DFT results

- clean (010) face of orthorhombic NiSi (Pnma, shortest axis b), surface Ni atom (bonded to 4 Si, and to Cl of the adsorbate; 0.1 Å above the adsorbate-free surface's top heavy atom) beside reacted SiCl4 (split into Cl3Si (on Ni and Si) and Cl (on Si)), surface concentration Γ = 0.89 nm⁻²: r²SCAN ΔSCF on r²SCAN+rVV10 geometries (remark: its lab check passed, but had no case like this; the thin slab distorts; the surface is metastable, as it has a lower form; its calibration, in a metal, may not carry over; other products may be lower) binding energy Eb of the nickel 2p3/2 level with respect to the Fermi energy after calibration to one experimental line 852.85 eV
- bare NiAl(110), surface Ni atom (bonded to 6 Al and 3 Ni, and to 2 C of the adsorbate; level with the adsorbate-free surface's top heavy atom) beside intact adsorbed thiophene, coverage 1.08 per nm²: RPBE ΔSCF on r²SCAN+rVV10 geometries (remark: its lab check passed, but had no case like this) binding energy Eb of the nickel 2p3/2 level with respect to the Fermi energy after calibration to one experimental line 853.03 eV, binding energy offset of the nickel 2p3/2 photoemission peak from the substrate's own peak 0.15 eV